Formula & System & Theory & Remark & Number of contacts per unit area between film Zr and electrode N atoms [per nm²] & Minimum Zr(film)–N(electrode) interatomic distance d$_{min}$ [Å] & Mean contact distance d(Zr_film–N_electrode) [Å] & Number of contacts per unit area between film Zr and electrode Ti atoms [per nm²] & Minimum Zr(film)–Ti(electrode) interatomic distance d$_{min}$ [Å] & Mean contact distance d(Zr_film–Ti_electrode) [Å] \\
\hline
orthorhombic (Pca2_1) Hf$_{0.5}$Zr$_{0.5}$O$_2$(001) ferroelectric capacitor with N-terminated TiN(111) electrodes at zero bias & 8 cation planes thick, ordered alloy, rock-salt TiN strained to fit the film, abrupt single-domain model, polarization counted from cubic fluorite, with 1/2 O added for each outermost cation at its top interface, polarized away from the top interface, at the interface that the polarization points toward & r²SCAN+rVV10 & not checked against measurements; an electrode reconstructed; the film reconstructed here & 7.6 & 2.30 & 2.61 & 11.4 & 3.12 & 3.52 \\